DFT results

crystal  symmetry  theory  result
CsAcSiO4  P212121  HSE  calculated minimum vertical gap between the valence and conduction bands 6.44 eV; calculated E_gap with SO coupling 6.41 eV
Ca2Ti3O8  R-3m  HSE  calculated minimum vertical gap between the valence and conduction bands 4.33 eV
nitrogen trifluoride (NF3)  P2_13  HSE  calculated minimum vertical gap between the valence and conduction bands 9.15 eV
scheelite-type lead molybdate  -  HSE  calculated minimum vertical gap between the valence and conduction bands 3.88 eV
B2CN2  Pmn2_1  HSE  calculated minimum vertical gap between the valence and conduction bands 5.18 eV; theoretical density 3.54 g/cc; energy above the lowest-energy combination of other phases 130 meV/atom
TlCuZrSe3  Cmcm  HSE  calculated minimum vertical gap between the valence and conduction bands 1.09 eV
Pd3SnO8  P2/m  HSE  calculated minimum vertical gap between the valence and conduction bands 2.11 eV
Ba3AlO4F  I4/mcm  HSE  calculated minimum vertical gap between the valence and conduction bands 5.47 eV
Bi2TeS2  R3m  HSE  calculated minimum vertical gap between the valence and conduction bands 1.15 eV
Ca2Bi2O5  P-1  HSE  calculated minimum vertical gap between the valence and conduction bands 3.85 eV
NaZnInWN4  Pc  HSE  calculated minimum vertical gap between the valence and conduction bands 3.50 eV; theoretical density 6.51 g/cc; energy above the lowest-energy combination of other phases 18 meV/atom
HfSeS  P3m1  r²SCAN+D4  calculated minimum vertical gap between the valence and conduction bands 1.93 eV